Relaxed structures from a DFT study of interstitial H near the interface of amorphous La2O3 on amorphous SiO2

They can include metastable forms and reference structures, such as a clean host or a free molecule. Learned potentials proposed many of the starting structures, and made any amorphous part.

A periodic cell (HLa72O248Si70, charge +1), relaxed in HSE06:
391
Lattice="11 11 0 -11 11 0 0 0 26.0342" pbc="T T T"
La 4.838 10.455 0.006
Si 1.441 14.826 0.031
O 4.623 16.755 0.047
Si 1.35 3.86 0.08
La -6.139 10.447 0.103
O 5.66 8.119 0.241
O -5.337 8.121 0.286
O 0.972 8.172 0.319
O 0.877 19.08 0.343
La -9.694 11.841 0.479
La 1.319 11.832 0.473
O -3.606 10.809 0.591
O 7.352 10.856 0.56
La -2.289 3.022 0.777
O -1.055 11.442 0.823
La -2.357 13.937 0.775
O 0.091 14.435 0.834
La -0.526 17.089 0.801
O 0.101 3.217 0.88
O 2.713 3.327 0.859
La -0.676 6.465 0.905
O 9.938 11.37 0.871
O 2.733 14.224 0.854
O -8.03 10.407 1.122
O 3.005 10.462 1.095
La 2.802 7.011 1.402
La 2.864 18.041 1.385
O -4.869 14.29 1.532
O 6.123 14.306 1.538
H -0.822 19.73 1.532
O -2.192 4.969 2.202
O -2.175 15.954 2.188
O -1.335 19.42 2.293
La 7.101 9.062 2.443
O -1.524 8.254 2.546
La -3.763 9.011 2.498
O -5.651 10.593 2.456
O 5.367 10.579 2.453
O 0.906 6.153 2.595
O 1.019 17.025 2.557
La -4.518 5.356 2.772
La -4.522 16.324 2.788
O 4.114 5.691 2.932
O -9.712 11.927 2.942
O 1.268 11.907 2.908
O -2.418 13.044 2.853
O 8.599 13.073 2.862
O 4.119 16.727 2.923
La -0.949 11.048 3.298
La 10.048 11.107 3.343
La 2.726 14.85 3.341
La 2.713 3.821 3.35
O 2.831 8.304 3.37
La -4.677 12.548 3.433
La 6.336 12.591 3.4
O 2.727 19.263 3.401
La -7.908 10.605 3.495
La 3.102 10.607 3.482
O -4.629 7.51 4.031
O 6.41 7.5 3.974
O -6.93 13.224 4.096
O 4.091 13.246 4.104
La 0.121 7.544 4.225
La -1.401 14.886 4.239
La 0.326 18.521 4.191
La -1.429 3.901 4.253
O 7.945 10.168 4.285
O -3.086 10.254 4.371
O -4.046 4.127 4.54
O -4.024 15.12 4.565
O 0.347 9.799 4.84
O 0.35 20.748 4.819
O 0.973 3.666 4.89
O 0.994 14.647 4.876
La -6.966 7.112 4.96
La 3.998 7.111 4.951
O -0.896 12.637 5.041
O -0.905 1.652 5.096
O 3.552 4.895 5.613
O -1.029 5.804 5.64
O 3.57 15.91 5.597
O -0.968 16.804 5.591
O -4.634 12.482 5.733
O 6.428 12.494 5.689
La 1.23 1.554 5.827
La 1.22 12.52 5.801
O 1.784 7.33 6.042
O 2.978 10.735 5.984
O -8.04 10.754 5.991
O 1.8 18.325 6.041
La -3.648 8.565 6.097
La 7.361 8.551 6.062
La -5.66 14.497 6.188
La 5.342 14.48 6.167
La -2.537 11.984 6.491
La 8.472 12.016 6.572
La 1.421 5.132 6.778
O 5.207 8.188 6.827
La 1.433 16.106 6.77
O -5.799 8.202 6.855
La 1.322 9.419 7.014
La 1.318 20.426 7.025
O -2.291 3.128 7.591
O -3.682 10.316 7.645
O 7.312 10.29 7.611
O -2.275 14.086 7.564
La 4.822 10.523 7.724
La -6.18 10.557 7.724
O 10.548 10.946 7.655
O -0.431 11.024 7.665
O 1.45 13.772 7.74
La -2.213 16.582 7.739
O 1.419 2.786 7.768
La -2.219 5.623 7.772
O -2.228 7.915 7.805
O -2.279 18.863 7.804
O -4.741 4.966 8.062
O -4.733 15.935 8.053
O -6.024 13.037 8.277
O 4.999 13.036 8.255
O -0.101 5.285 8.621
O -0.101 16.249 8.593
O -8.229 9.915 8.676
O 2.777 9.88 8.668
O 2.902 5.424 8.839
O 2.896 16.41 8.828
La 4.836 6.795 9.049
La -6.185 6.801 9.055
La 9.264 9.709 9.152
La -1.707 9.775 9.161
La -3.999 13.947 9.245
La -0.466 13.873 9.226
La -0.483 2.933 9.277
La 6.98 13.991 9.261
La 3.145 13.949 9.369
La -7.862 13.966 9.384
O 5.167 9.142 9.796
O -5.848 9.159 9.815
O -2.123 12.358 10.017
O 8.855 12.379 9.992
O -2.422 4.519 10.145
O -2.429 15.497 10.114
La 1.162 17.104 10.435
La 1.181 6.131 10.451
O 0.073 8.524 10.502
O 0 19.462 10.477
O 1.147 14.695 10.728
O 1.156 3.717 10.752
La 2.864 9.832 10.887
La -8.089 9.853 10.891
O -8.352 12.245 10.917
O 2.63 12.231 10.893
O -4.872 6.58 11.094
O 6.133 6.581 11.092
O 3.206 7.284 11.127
O 3.192 18.273 11.108
O -2.519 9.821 11.407
O 8.463 9.822 11.4
O -4.485 13.411 11.549
O -6.839 14.814 11.518
O 4.16 14.805 11.502
O 6.508 13.403 11.556
La -4.621 8.848 11.684
La 6.359 8.85 11.687
La -2.982 5.352 12.132
La -2.974 16.343 12.101
La -2.48 12.15 12.205
La 8.518 12.147 12.181
O 4.838 10.537 12.431
O -6.12 10.551 12.429
Si -5.619 14.18 12.397
Si 5.37 14.173 12.397
La 2.004 2.61 12.582
O -0.313 6.271 12.645
La -0.729 8.749 12.641
La 1.992 13.6 12.561
O -0.32 17.254 12.639
La -0.739 19.735 12.628
La 4.254 6.098 12.782
La 4.244 17.099 12.769
O 0.019 1.483 12.974
O -9.449 9.683 13.031
O 0.018 12.474 12.998
O 1.545 9.694 13.053
O -2.173 3.37 13.221
O 1.965 5.067 13.218
O -2.164 14.371 13.223
O 5.988 15.447 13.166
O -4.995 15.452 13.163
O 1.962 16.056 13.202
O -2.815 18.58 13.343
O -2.815 7.591 13.354
O -6.386 13.094 13.383
O 4.596 13.086 13.376
Si -6.253 11.489 13.709
Si 4.727 11.482 13.709
Si 0.583 5.628 13.835
Si 0.583 16.619 13.827
O -5.313 7.688 13.865
O 5.69 7.69 13.873
O 9.509 10.703 13.949
O -1.498 10.702 13.973
Si -0.4 0.794 14.391
O -7.674 11.2 14.441
Si -0.405 11.79 14.417
Si -8.957 10.19 14.469
Si 2.038 10.195 14.492
O 3.316 11.208 14.465
O -0.246 4.483 14.649
Si -3.872 7.737 14.587
Si 7.138 7.737 14.581
O -4.91 11.348 14.638
O 6.075 11.337 14.629
Si -1.547 3.489 14.694
Si -1.544 14.492 14.698
O -0.237 15.476 14.653
O 0.95 6.821 14.932
O 0.953 17.819 14.915
O -10.132 11.096 15.163
O 0.858 11.091 15.193
O -1.056 2.039 15.257
O -8.499 8.892 15.342
O -1.066 13.04 15.272
O 3.53 6.358 15.423
O 2.502 8.893 15.355
O -3.662 9.144 15.379
O 7.361 9.152 15.357
O 3.531 17.358 15.418
O -2.71 4.101 15.668
O -3.577 6.583 15.693
O -2.707 15.11 15.665
O -3.568 17.595 15.699
Si 2.229 18.361 15.741
Si 2.23 7.362 15.751
Si -4.307 10.514 15.903
Si 6.707 10.515 15.887
O -5.337 15.772 16.179
O 5.657 15.764 16.187
Si -3.743 5.134 16.363
Si -3.738 16.142 16.359
Si 4.249 5.418 16.597
Si 4.241 16.413 16.594
O -3.203 11.374 16.719
O 7.811 11.403 16.672
O -5.562 10.223 16.882
O 5.483 10.203 16.896
O 3.121 15.295 16.943
O 3.138 4.296 16.961
O 2.1 7.335 17.366
O 2.09 18.333 17.355
O 0.991 2.876 17.733
O 0.985 13.863 17.732
O 4.492 6.408 17.851
O 4.474 17.398 17.855
O -3.37 5.153 17.954
Si 8.303 12.147 18.015
O -3.369 16.154 17.95
O -1.089 1.33 18.101
Si -2.714 12.135 18.053
O -1.104 12.313 18.135
Si 2.396 3.528 18.177
O -3.416 13.586 18.183
O 7.59 13.589 18.185
Si 2.393 14.522 18.165
Si 3.349 7.422 18.411
Si -5.817 9.868 18.428
Si 5.208 9.864 18.441
Si 3.331 18.417 18.408
O -7.084 8.894 18.533
O 3.932 8.901 18.538
O -7.584 13.369 18.635
O 3.428 13.371 18.611
Si -0.226 2.537 18.752
Si -0.231 13.53 18.756
O -1.211 3.819 18.908
Si -2.83 3.938 18.881
O -1.215 14.814 18.905
Si -2.834 14.936 18.874
O -4.467 9.159 19.02
O 6.538 9.148 19.071
O -6.168 11.217 19.25
O 4.857 11.226 19.241
O 7.885 11.333 19.332
O 1.972 4.534 19.383
O -3.15 11.351 19.389
O 1.981 15.525 19.377
O 2.887 6.922 19.848
Si -7.231 12.293 19.783
Si 3.785 12.3 19.762
O 2.866 17.924 19.847
Si -3.413 9.901 20.008
Si 7.623 9.913 20.007
O 0.379 2.152 20.215
O -1.965 9.204 20.24
O 2.45 11.524 20.238
O 0.391 13.16 20.216
O 9.06 9.202 20.256
O -8.564 11.525 20.275
O -3.337 4.068 20.41
O -3.349 15.063 20.399
Si 2.51 5.521 20.539
Si 2.507 16.515 20.536
O -6.593 13.146 21.006
O 4.414 13.156 20.988
O 3.823 4.791 21.116
O 0.065 10.785 21.142
Si -9.889 11.995 21.093
Si 1.127 11.984 21.062
O 3.829 15.8 21.115
O 0.315 8.197 21.205
O 0.345 19.202 21.218
O 0.053 21.793 21.201
Si -0.746 9.409 21.31
Si -0.732 20.398 21.34
O -4.229 10.053 21.388
O 6.853 10.162 21.397
O 1.491 5.938 21.736
O 1.482 16.918 21.734
Si -6.597 14.505 21.873
Si 4.411 14.509 21.864
Si -3.529 3.829 21.988
Si -3.541 14.84 21.977
Si 1.341 7.49 22.241
O 2.858 8.118 22.222
O -5.115 14.858 22.348
O 5.892 14.86 22.348
Si 1.34 18.463 22.261
O 2.862 19.074 22.277
O -9.352 12.527 22.53
O 1.676 12.489 22.503
O -2.969 13.408 22.51
O 8.031 13.382 22.497
O -2.853 5.019 22.826
O -1.45 9.438 22.753
O -2.886 16.065 22.784
O -1.437 20.372 22.783
Si -4.707 10.057 22.897
Si 6.33 10.083 22.885
O 4.773 9.695 23.079
O -6.255 9.667 23.172
O -7.457 14.276 23.229
O 3.543 14.264 23.213
Si 3.871 8.384 23.429
Si -7.147 8.344 23.503
O -4.602 11.535 23.531
O 6.429 11.529 23.6
O 0.846 7.774 23.748
O -3.821 9.009 23.745
O 7.172 8.984 23.713
O 4.881 7.191 23.804
Si 2.502 13.104 23.757
Si -8.533 13.155 23.787
O 0.814 18.724 23.764
O -6.115 7.165 23.86
Si -2.234 8.714 23.937
Si -3.461 12.656 23.871
Si 7.572 12.669 23.89
O -1.96 7.144 24.001
Si -2.25 19.688 23.969
O -1.996 18.115 24.109
Si -2.662 5.702 24.276
Si -2.731 16.672 24.271
O -2.223 11.879 24.593
O 8.82 11.914 24.618
O 1.378 2.966 24.69
O 1.401 13.88 24.686
O 3.052 8.711 24.803
O -10.079 10.274 24.82
O 0.954 10.334 24.765
O 3.407 12.24 24.775
O -7.654 12.281 24.823
O -7.996 8.622 24.872
Si 1.349 8.823 24.941
O -4.082 13.672 24.928
O 6.971 13.723 24.921
O -4.082 6.031 25.018
O -4.164 16.963 25
Si 1.298 19.758 24.981
O -1.776 4.914 25.321
Si -5.454 6.841 25.33
Si 5.492 6.84 25.291
O -1.858 15.801 25.261
O -1.817 9.326 25.37
O 9.134 9.342 25.387
La -6.159 14.508 25.737
La 4.883 14.492 25.731
O 1.558 16.393 25.842
Si -2.18 10.837 25.884
Si 8.801 10.858 25.898
O 1.347 5.435 25.967
O 4.519 5.784 26.018

A periodic cell (HLa72O248Si70, net moment 1 μB), relaxed in HSE06:
391
Lattice="11 11 0 -11 11 0 0 0 26.0342" pbc="T T T"
La 4.868 10.474 0.049
Si 1.378 14.817 0.035
Si 1.364 3.906 0.051
O 5.572 8.204 0.114
La -6.151 10.429 0.099
O -5.376 8.093 0.28
O 0.938 8.22 0.28
O 0.847 19.075 0.347
La -9.675 11.874 0.45
La 1.298 11.82 0.489
O -3.632 10.764 0.578
O 7.378 10.914 0.585
La -2.26 3.033 0.794
O 2.731 3.375 0.822
O -1.085 11.415 0.841
O 9.957 11.436 0.845
La -2.373 13.899 0.832
O 0.052 14.338 0.824
O 0.12 3.26 0.858
La -0.656 6.482 0.901
O 2.697 14.259 0.854
La -0.656 17.115 0.867
O -8.047 10.383 1.098
O 2.986 10.432 1.106
La 2.815 7.181 1.383
La 2.812 17.949 1.352
O 6.144 14.296 1.537
O -4.926 14.353 1.564
H -0.631 19.768 1.574
O -2.163 4.973 2.222
O -2.114 15.819 2.258
La 7.219 9.034 2.435
O 5.384 10.574 2.448
O -1.164 19.588 2.366
La -3.779 9.034 2.542
O -5.683 10.61 2.469
O 0.953 6.222 2.56
O -1.528 8.302 2.556
O 0.975 17.011 2.576
La -4.506 5.354 2.766
La -4.478 16.445 2.79
O 4.14 5.841 2.908
O 1.252 11.899 2.928
O -9.679 11.951 2.872
O -2.539 12.968 2.901
O 8.64 13.084 2.901
O 4.12 16.677 2.904
La 2.743 4.008 3.27
La -0.974 11.03 3.313
La 10.124 11.126 3.33
O 2.76 8.38 3.398
La -4.808 12.608 3.417
La 6.371 12.574 3.373
La 2.714 14.818 3.36
O 2.73 19.184 3.367
La -7.988 10.493 3.463
La 3.144 10.668 3.486
O -4.636 7.495 4.034
O 6.372 7.598 4.055
O 4.107 13.202 4.072
La 0.127 7.568 4.226
O -7.073 13.346 4.206
La 0.368 18.534 4.196
La -1.42 3.907 4.291
La -1.452 14.888 4.306
O 8.095 10.135 4.374
O -3.099 10.195 4.448
O -4.045 4.148 4.538
O -3.955 15.28 4.668
O 0.596 20.819 4.719
O 1.013 3.814 4.809
O 0.256 9.8 4.912
O 0.996 14.631 4.907
La -6.948 7.073 4.957
La 4.007 7.214 4.951
O -0.91 12.631 5.036
O -0.728 1.67 5.107
La 1.488 1.688 5.621
O 3.593 5.017 5.624
O -1.065 5.845 5.648
O 3.58 15.885 5.591
O -0.921 16.825 5.628
O 6.496 12.501 5.656
O -4.647 12.557 5.69
La 1.188 12.504 5.823
O 2.966 10.726 5.995
O -7.921 10.762 5.974
O 1.76 7.37 6.062
La -3.627 8.512 6.126
La 7.354 8.544 6.079
O 1.834 18.344 6.059
La 5.368 14.452 6.155
La -5.632 14.599 6.191
La -2.585 11.968 6.438
La 8.564 11.952 6.5
La 1.459 5.177 6.774
La 1.429 16.111 6.771
O -5.782 8.147 6.874
O 5.19 8.205 6.882
La 1.308 9.435 7.041
La 1.355 20.499 6.98
O -2.243 3.098 7.549
O -3.677 10.309 7.638
O 7.318 10.317 7.62
O -2.28 14.053 7.572
O 1.491 2.776 7.685
La -6.17 10.561 7.705
O 10.475 10.781 7.654
O -0.421 11.115 7.714
O 1.472 13.771 7.743
La -2.217 16.548 7.746
La -2.209 5.616 7.787
La 4.829 10.511 7.755
O -2.219 7.912 7.877
O -2.394 18.799 7.883
O -4.717 4.93 8.051
O -4.743 15.927 8.096
O 5.009 13.024 8.246
O -5.997 13.024 8.277
O -0.077 5.267 8.61
O -0.099 16.218 8.597
O 2.782 9.863 8.684
O -8.227 9.973 8.671
O 2.915 5.42 8.842
O 2.905 16.396 8.834
La -6.178 6.776 9.039
La 4.857 6.802 9.053
La -0.439 2.902 9.197
La 9.214 9.647 9.168
La -1.7 9.815 9.173
La -0.451 13.811 9.196
La 7.025 13.933 9.217
La -3.988 13.917 9.256
La 3.16 13.946 9.361
La -7.836 13.953 9.357
O -5.86 9.14 9.818
O 5.18 9.144 9.82
O 8.912 12.381 9.989
O -2.412 4.496 10.119
O -2.118 12.338 10.052
O -2.437 15.482 10.123
La 1.2 6.103 10.447
La 1.144 17.079 10.435
O 0.117 8.571 10.519
O -0.033 19.402 10.512
O 1.169 3.698 10.719
O 1.142 14.668 10.723
La -8.072 9.842 10.878
La 2.831 9.811 10.898
O -8.335 12.239 10.903
O 2.629 12.216 10.886
O -4.867 6.565 11.086
O 6.131 6.584 11.123
O 3.203 7.272 11.136
O 3.187 18.261 11.111
O -2.514 9.812 11.417
O 8.453 9.832 11.44
O 6.519 13.394 11.53
O -6.828 14.804 11.512
O 4.161 14.794 11.502
O -4.481 13.39 11.564
La -4.616 8.832 11.672
La 6.352 8.857 11.715
La -2.98 5.333 12.1
La -2.965 16.336 12.098
La -2.479 12.143 12.232
La 8.555 12.154 12.169
O -6.107 10.545 12.425
Si -5.615 14.169 12.399
Si 5.382 14.159 12.379
O 4.799 10.51 12.454
La 1.993 13.584 12.548
La 2.014 2.602 12.555
O -0.309 6.267 12.632
La -0.722 8.746 12.642
O -0.337 17.223 12.649
La -0.741 19.721 12.645
La 4.268 6.091 12.779
La 4.243 17.082 12.753
O 0.033 1.489 12.982
O -9.444 9.687 13.028
O 0.023 12.466 13.029
O 1.537 9.704 13.079
O -2.164 3.375 13.226
O 1.962 5.056 13.206
O -2.164 14.366 13.242
O -4.991 15.438 13.169
O 6 15.432 13.151
O 1.957 16.04 13.203
O -2.815 7.575 13.35
O -6.391 13.086 13.385
O 4.61 13.074 13.364
O -2.813 18.57 13.362
Si -6.245 11.481 13.705
Si 4.714 11.474 13.717
Si 0.585 5.628 13.826
Si 0.578 16.598 13.831
O -5.316 7.679 13.854
O 5.69 7.682 13.9
O -1.495 10.69 13.996
O 9.523 10.711 13.962
Si -0.386 0.8 14.399
O -7.656 11.181 14.446
Si -0.406 11.781 14.444
Si -8.95 10.186 14.466
Si 2.036 10.202 14.515
O 3.304 11.229 14.488
Si -3.875 7.726 14.576
Si 7.141 7.73 14.598
O -4.897 11.349 14.632
O 6.063 11.319 14.633
Si -1.541 3.497 14.698
O -0.25 4.502 14.658
Si -1.543 14.484 14.715
O -0.23 15.46 14.675
O 0.961 6.83 14.913
O 0.948 17.81 14.909
O -10.116 11.101 15.167
O 0.852 11.082 15.23
O -1.037 2.051 15.263
O -8.506 8.882 15.341
O -1.077 13.029 15.295
O 3.532 6.352 15.419
O 2.517 8.896 15.366
O -3.669 9.134 15.372
O 7.37 9.149 15.369
O 3.526 17.348 15.413
O -2.71 4.097 15.674
O -3.588 6.578 15.692
Si 2.237 7.362 15.745
O -2.703 15.109 15.683
O -3.563 17.596 15.724
Si 2.224 18.351 15.734
Si -4.308 10.506 15.898
Si 6.713 10.514 15.889
O -5.335 15.768 16.186
O 5.651 15.754 16.185
Si -3.749 5.129 16.36
Si -3.736 16.14 16.374
Si 4.253 5.421 16.597
O 7.821 11.422 16.645
Si 4.234 16.403 16.588
O -3.208 11.36 16.727
O -5.573 10.221 16.867
O 5.508 10.205 16.92
O 3.114 15.284 16.939
O 3.139 4.305 16.97
O 2.08 18.318 17.348
O 2.101 7.327 17.36
O 0.982 2.894 17.733
O 0.985 13.838 17.735
O 4.501 6.421 17.843
O 4.466 17.388 17.85
O -3.381 5.155 17.953
Si 8.302 12.154 17.996
O -3.373 16.152 17.967
O -1.092 1.34 18.093
Si -2.726 12.131 18.059
Si 2.389 3.538 18.181
O -1.115 12.297 18.153
O -3.417 13.588 18.178
O 7.585 13.593 18.179
Si 2.385 14.517 18.164
Si 3.35 7.427 18.403
Si -5.835 9.867 18.412
Si 3.322 18.408 18.4
O -7.098 8.889 18.514
O 3.922 8.91 18.528
Si 5.206 9.866 18.46
O -7.6 13.37 18.634
O 3.427 13.379 18.625
Si -0.234 2.546 18.751
Si -0.234 13.517 18.759
O -1.222 3.825 18.913
Si -2.841 3.941 18.881
O -1.21 14.809 18.892
Si -2.828 14.931 18.879
O -4.486 9.162 19.008
O 6.516 9.143 19.122
O -6.19 11.214 19.234
O 4.848 11.229 19.252
O 7.876 11.325 19.297
O 1.968 4.54 19.391
O -3.186 11.363 19.397
O 1.959 15.531 19.363
O 2.898 6.924 19.841
Si -7.242 12.295 19.781
Si 3.774 12.3 19.773
O 2.859 17.921 19.842
Si -3.444 9.907 20.006
Si 7.616 9.932 20.022
O 0.369 2.151 20.212
O -1.991 9.218 20.222
O 2.436 11.523 20.235
O 0.381 13.158 20.224
O 9.05 9.218 20.271
O -8.575 11.528 20.279
O -3.355 4.07 20.407
O -3.321 15.046 20.41
Si 2.517 5.529 20.542
Si 2.486 16.515 20.53
O -6.588 13.149 20.994
O 4.4 13.151 21.003
O 3.831 4.794 21.109
O 0.054 10.78 21.144
Si -9.898 12.001 21.098
Si 1.118 11.98 21.07
O 3.8 15.79 21.111
O 0.269 8.186 21.17
O 0.331 19.21 21.216
O 0.043 21.801 21.225
Si -0.774 9.411 21.296
O -4.263 10.04 21.384
O 6.876 10.241 21.414
Si -0.745 20.404 21.36
O 1.499 5.959 21.734
O 1.459 16.921 21.723
Si -6.583 14.508 21.863
Si 4.391 14.51 21.871
Si -3.549 3.826 21.985
Si -3.52 14.832 21.99
Si 1.315 7.517 22.212
O 2.806 8.192 22.174
O -5.101 14.863 22.335
O 5.872 14.875 22.341
Si 1.319 18.464 22.261
O 2.841 19.074 22.27
O -9.353 12.548 22.523
O 1.675 12.486 22.505
O -2.97 13.396 22.531
O 7.998 13.372 22.482
O -1.484 9.438 22.735
O -2.859 5.002 22.829
O -2.852 16.046 22.799
O -1.447 20.356 22.801
Si -4.732 10.057 22.898
Si 6.314 10.116 22.887
O 4.753 9.729 23.018
O -6.281 9.671 23.176
O -7.439 14.282 23.218
O 3.529 14.267 23.222
Si 3.829 8.441 23.383
Si -7.17 8.341 23.499
O -4.62 11.537 23.524
O 6.403 11.548 23.635
O 4.805 7.216 23.734
O 0.806 7.81 23.713
O -3.844 9.012 23.746
O 7.149 9.004 23.702
O -6.128 7.165 23.837
Si 2.484 13.108 23.769
Si -8.526 13.174 23.777
O 0.791 18.72 23.762
Si -2.256 8.709 23.925
Si -3.473 12.643 23.89
Si 7.56 12.683 23.894
O -1.989 7.138 23.968
Si -2.281 19.695 23.99
O -2.054 18.12 24.146
Si -2.68 5.699 24.276
Si -2.789 16.674 24.292
O -2.24 11.851 24.6
O 8.819 11.925 24.595
O 1.388 3.005 24.663
O 3.005 8.772 24.75
O 0.903 10.379 24.735
O 1.374 13.884 24.679
O -10.091 10.269 24.817
O -7.668 12.282 24.81
O 3.391 12.258 24.797
O -8.02 8.599 24.869
Si 1.31 8.869 24.899
O 6.983 13.752 24.92
O -4.284 16.935 24.885
O -4.104 6.024 25.009
O -4.093 13.649 24.955
Si 1.274 19.751 24.986
Si 5.427 6.882 25.227
O -1.788 4.933 25.331
Si -5.484 6.825 25.312
O -1.96 15.816 25.331
O -1.823 9.304 25.359
O 9.113 9.368 25.397
La 4.871 14.462 25.747
La -6.137 14.598 25.726
O 1.343 5.481 25.939
Si -2.198 10.808 25.889
Si 8.813 10.895 25.896
O 1.434 16.388 25.858
O 4.449 5.857 25.99
O 4.577 16.725 26.025
